Task: estimate the rev-vdW-DF2 result for the band of the Si-O stretch of OH bonded to Hf and Si (mixed with the motion of the slab's own bonds; one mode per cell) at the reacting site before the step O-HfCl3* + NH3 → O-HfCl2(NH2)* + HCl (earlier: HfCl4 binds at O-H and loses Cl as HCl) on OH-terminated α-cristobalite SiO$_{2}$(101) with 4.9 single Si-OH groups per nm² (cell area 1.6 nm²).
Answer: average length of the bonds undergoing the stretching vibration 1.688 Å